Calculated properties

transition-state theory on rev-vdW-DF2//r2SCAN+rVV10 predicts that the reaction O-H* + HfCp(NMe2)3 → O-Hf(C5H5)(NMe2)2* + HNMe2 (HfCp(NMe2)3 = (cyclopentadienyl)tris(dimethylamido)hafnium) at a full inhibitor layer of acetic acid (bound by AcOH + OH* → C2H3O2* + H2O; 3.4 per nm²), less one molecule per cell, on a-SiO2 slab with 4.1 surface OH per nm² (1.45 nm² cell, gas at 10 Pa) (remark: not checked against measurements; from a constrained structure, not a true saddle; one patch of a glass that a learned potential made; the slab has a lower form; with estimated vibrations) has a log10 of the net rate per site in s⁻¹ at 150 °C, ignoring competing reactions of -3.9, a log10 of the net rate per site in s⁻¹ at 250 °C, ignoring competing reactions of -4.1 and a log10 of the net rate per site in s⁻¹ at 350 °C, ignoring competing reactions of -4.2. transition-state theory on r2SCAN+rVV10 gives the reaction Hf(OtBu)4 → Hf(OtBu)3* + OtBu* (Hf(OtBu)4 = tetrakis(tert-butoxo)hafnium) on a-HfO2 slab with 6.7 surface OH per nm² (2.39 nm² cell, gas at 10 Pa) (remark: this method missed its lab check on sticking probabilities; a higher saddle may lie on the way; an approximate top, which may be no true saddle; one patch of a glass that a learned potential made; the product can fall back, so it assumes a further step that takes 1 s; with estimated vibrations) a log10 of the net rate per site in s⁻¹ at 150 °C, ignoring competing reactions of -4.9, a log10 of the net rate per site in s⁻¹ at 250 °C, ignoring competing reactions of -4.0, a log10 of the net rate per site in s⁻¹ at 350 °C, ignoring competing reactions of -5.4 and a log10 of the net rate per site in s⁻¹ at 450 °C, ignoring competing reactions of -7.6. transition-state theory on r2SCAN+rVV10 predicts that the reaction [C2H3O2]* + HfI4 → I* + [C2H3O2]HfI3 at a full inhibitor layer of acetic acid (bound by AcOH + NH2* → C2H3O2* + NH3; 4.3 per nm²) on amorphous Si3N4 with 4.3 NH2 and 4.3 NH per nm² (1.16 nm² cell, gas at 10 Pa) (remark: not checked against measurements; its edge-sharing tetrahedra may be unusually reactive; one patch of a glass that a learned potential made; the slab has a lower form; with estimated vibrations) has a log10 of the net rate per site in s⁻¹ at 150 °C, ignoring competing reactions of -21.9, a log10 of the net rate per site in s⁻¹ at 250 °C, ignoring competing reactions of -16.7 and a log10 of the net rate per site in s⁻¹ at 350 °C, ignoring competing reactions of -14.3. transition-state theory on r2SCAN+rVV10 gives the reaction [C2H3O2]* + MoOF4 → F* + [C2H3O2]MoOF3* at a full inhibitor layer of acetic acid (bound by AcOH → C2H3O2* + ½ H2; 7.4 per nm²) on W (110), bare (1.48 nm² cell, gas at 10 Pa) (remark: not checked against measurements; a higher saddle may lie on the way; each molecule is taken to wait as the bound ion; from a constrained structure, not a true saddle; the adsorbed precursor is ionized, so this holds only at about one per cell; the product can fall back, so it assumes a further step that takes 1 s; with estimated vibrations) a log10 of the net rate per site in s⁻¹ at 250 °C, ignoring competing reactions of -15.1, a log10 of the net rate per site in s⁻¹ at 400 °C, ignoring competing reactions of -13.7 and a log10 of the net rate per site in s⁻¹ at 550 °C, ignoring competing reactions of -13.7. transition-state theory on r2SCAN+rVV10 gives the reaction O-H* + Mo(NMe2)4 → O-Mo(NMe2)3* + HNMe2 (Mo(NMe2)4 = tetrakis(dimethylamido)molybdenum) at a full inhibitor layer of bis(dimethylamino)dimethylsilane (bound by SiMe2(NMe2)2 + H* → SiC4H12N* + C2H7N; 1.8 per nm²), less one molecule per cell, on a-Al2O3 slab with 7.2 surface OH per nm² (1.11 nm² cell, gas at 10 Pa) (remark: not checked against measurements; an unconfirmed saddle; its electronic state is in doubt; one patch of a glass that a learned potential made; the slab has a lower form; with estimated vibrations) a log10 of the net rate per site in s⁻¹ at 150 °C, ignoring competing reactions of 3.9, a log10 of the net rate per site in s⁻¹ at 250 °C, ignoring competing reactions of 2.2 and a log10 of the net rate per site in s⁻¹ at 350 °C, ignoring competing reactions of 0.8. transition-state theory on optB88-vdW//r2SCAN+rVV10 predicts that the reaction Ru(dmbd)(CO)3 → Ru(dmbd)(CO)2* + CO* (Ru(dmbd)(CO)3 = tricarbonyl(2,3-dimethylbutadiene)ruthenium) at a full inhibitor layer of pyridine (bound by pyridine → pyridine*; 2.5 per nm²), less one molecule per cell, on Ru (0001), bare (1.57 nm² cell, gas at 10 Pa) (remark: not checked against measurements; an unconfirmed saddle; with estimated vibrations) has a log10 of the net rate per site in s⁻¹ at 150 °C, ignoring competing reactions of 4.2, a log10 of the net rate per site in s⁻¹ at 250 °C, ignoring competing reactions of 4.1 and a log10 of the net rate per site in s⁻¹ at 350 °C, ignoring competing reactions of 3.8.